DFT results

Task: estimate the r²SCAN result for tetragonal B2Ni5Pr in No. 123.
Answer: shear modulus 59 GPa and Young's modulus E 155 GPa

Q: What does evGW0 from r²SCAN give for BaTe2O6 in Cmcm?
A: The evGW0 direct band gap is 4.75 eV.

Q: What does r²SCAN give for monoclinic Ga4Ta11 in No. 10?
A: The bulk modulus B0 is 191 GPa.

Task: estimate the r²SCANh result for cubic MoO24Pb8Zr7 in No. 221.
Answer: net magnetic moment μ 0.0 Bohr magnetons per atom

Q: What does GW (G₀W₀@r²SCAN) give for orthorhombic Li2OS2Si in No. 36 (start: r²SCAN)?
A: The calculated E_gap is 5.9 eV.

Q: What does r²SCAN give for the (10-10) surface of hexagonal LuRhSn in No. 189?
A: The surface energy per unit area is 1.5 J/m².

Task: estimate the r²SCAN result for the (001) surface of monoclinic Ho2PbTe4 in No. 10.
Answer: surface energy per unit area 0.2 J/m²

Task: estimate the r²SCAN+U result for orthorhombic Mo2O6V in No. 31.
Answer: density 5.69 g/cm³, formation energy ΔEcp relative to the most competing phases 9 meV per atom and total density of states (TDOS) at EF 0.04 per eV per atom